1. gas-phase reaction ZnFCl → ZnCl + F: a collision-limit estimate on ωB97M-V//PBE0-D3(BJ) (remark: not checked against measurements) upper bound on log10(k∞/s⁻¹) at 200 °C -38.5, upper bound on log10(k∞/s⁻¹) at 300 °C -28.8, upper bound on log10(k∞/s⁻¹) at 400 °C -22.0
2. rutile TiO2 in P42/mnm, point defect W(Ti): r2SCAN meta-GGA shortest W–O separation, defect charge 0 1.92 Å, off-center displacement of W (charge state 0) 0.00 Å
3. cubic ZnSe, point defect Mg(Zn), neutral point defects, number density 1·10²⁰ cm⁻³: r²SCAN + T-matrix and Boltzmann transport (remark: this method missed its lab check) phonon heat conductivity at a temperature of 200 K 25.7 W m⁻¹ K⁻¹, phonon heat conductivity at a temperature of 400 K 12.1 W m⁻¹ K⁻¹, phonon heat conductivity at a temperature of 600 K 7.55 W m⁻¹ K⁻¹
4. low-density amorphous structure of InGaZnO4 at 4.75 grams per cubic centimetre, O atom (bonded to 1 In and 2 Ga; 3.09 Å from the defect) at an O vacancy (charge +2; the missing O was bonded to 1 In and 2 Ga; nearest metals Ga at 1.9 Å, Ga at 2.0 Å, In at 2.4 Å, Ga at 3.3 Å and Ga at 3.5 Å): HSE06 on r²SCAN geometries (remark: such values missed their lab check; a learned potential made the glass) ¹⁷O quadrupolar coupling constant C_Q 6.37 MHz
5. nitrogen-deficient layered hexagonal AlN (no buckling allowed) with Be at a cation fraction of 6.25% compensated by vacancies at 2.08% of the nitrogen positions, zero stress, one Al45Be3N47 special quasirandom structure (SQS): r2SCAN meta-GGA (remark: not checked against measurements) lattice constant a 3.280 Å, c-axis length 4.143 Å
6. amorphous In-Ga-Zn oxide (In:Ga:Zn = 1:1:2), In atom (bonded to 5 O at 2.09 to 2.37 Å), defect-free, quenched sample 3: HSE06 on r²SCAN geometries (remark: such values missed their lab check, which had only other elements; a learned potential made the glass) ¹¹⁵In NMR quadrupolar coupling parameter C_Q -244 MHz
7. clean C54-TiSi2(001), surface Ti atom (bonded to 8 Si, and to N of the adsorbate; 0.2 Å above the adsorbate-free surface's top heavy atom; one of 2 alike) beside intact adsorbed HfCp(NMe2)3, surface coverage 0.64 nm⁻²: r²SCAN on r²SCAN+rVV10 geometries (remark: the thin slab distorts; the surface is metastable, as it has a lower form; partly dissociated, with a bond stretched by over 18%) ground-state q_Bader(Ti) 1.39 e, q_Bader(Ti) with the core hole (hole charge included) 0.98 e
8. Ru (0001), bare, reaction MoO2Cl2 → MoOCl2* + O* at a full inhibitor layer of butanethiol (bound by BuSH → C4H9S* + ½ H2; 5.7 per nm²), surface cell area 1.57 nm², p = 10 Pa: transition-state theory on r²SCAN+rVV10 (remark: not checked against measurements; from a constrained structure, not a true saddle; the inhibitors move aside, over an unknown barrier; the top may be a constrained point on the way into the layer; with estimated vibrations) Arrhenius activation energy at 400 °C, relative to the adsorbed state 1.74 eV, log10(A / s⁻¹) for the reaction from the adsorbed state at 400 °C 12.6, log10 of the forward rate constant from the adsorbed state (s⁻¹) at 400 °C -0.4, log10 of the reverse rate constant in s⁻¹ at 400 °C -2.1, log10 of the site-normalised forward rate (s⁻¹) at 400 °C, reverse step neglected -9.0
9. gaseous [AlI3]2, name: aluminium triiodide dimer: B2GP-PLYP-D3(BJ)//ωB97X-D3(BJ) (remark: not checked against measurements) ionization energy (adiabatic, cation rearranged) 8.43 eV, electron affinity at the fixed neutral geometry 0.73 eV, adiabatic electron affinity (rearranged anion) 2.13 eV, vertical detachment energy of the rearranged anion 4.24 eV
10. amorphous indium gallium zinc oxide with an atomic ratio of In:Ga:Zn = 1:3:2, O atom (bonded to 2 Ga and 1 Zn; 3.28 Å from the defect) at interstitial H (charge +1; as a hydroxyl; nearest metals Ga at 2.4 Å, In at 2.7 Å, In at 2.7 Å, Ga at 3.0 Å and Zn at 3.3 Å): LAK on r²SCAN geometries (remark: such values missed their lab check; a learned potential made the glass) ¹⁷O quadrupolar coupling constant C_Q 4.92 MHz
11. BP in F-43m, Te on P's site at the coherent twin boundary on (111), rotational twin, defect charge q = +1: r²SCAN (VASP) (remark: not checked against measurements; uncertain by about 0.005 eV from the potential step across the fault) dopant segregation energy at the site closest to the fault plane, taken from the side of the polar fault with the lower dopant energy, negative values meaning segregation is favored -0.062 eV
12. the reaction CH2CHCC* → CHCHCC* + H* on Si-terminated PtSi(011) (axes b < a < c): optB88-vdW//rev-vdW-DF2 (remark: the same calculation in rev-vdW-DF2 missed its lab check; the surface itself rearranges) activation energy from the adsorbed reactant 1.14 eV
13. gaseous VOCl, name: chlorooxovanadium: PBE0-D3(BJ)//ωB97X-D3(BJ) (remark: not checked against measurements) VIE 9.43 eV, adiabatic IP 8.84 eV, electron affinity at the fixed neutral geometry 1.70 eV, electron affinity (adiabatic) 1.82 eV, vertical detachment energy of the anion 1.94 eV
14. Si in Fd-3m, cleavage on the (311) plane, with a stepped cut in a cell of 7.69 × 13.33 Å at 73°: r2SCAN meta-GGA (remark: not checked against measurements) relaxed work of separation W_sep for the lowest-energy structure found with r2SCAN (both surfaces combined) 3.00 J m-2
15. alpha-Al2O3 in R-3c, Mg on Al's site, charge +1, spin 1, about C1 symmetry, nucleus: O with 4 Al at 1.87 to 2.02 Å, 2.48 Å from the atom with the most spin: HSE06 hybrid DFT p-projected spin magnetization within the atom's PAW sphere 0.128 electrons
16. the first transition state in the aqueous oxidation of the Si-Ge bond of Si(GeH3)2(OH)-GeH3 (a cluster model of SiGe) by H2O2, 3 further explicit waters, etchant at 1 mol/L, multistep oxidation; at this point: Si-O forms and H transfer: ωB97M-V/SMD//B3LYP-D4 Wiberg bond index of the Si–Ge bond to the leaving group 0.91, q_IAO(central Si) 0.75 e, IAO charge q(Ge) of the leaving atom 0.17 e, Wiberg index for the partially formed Si-O bond 0.32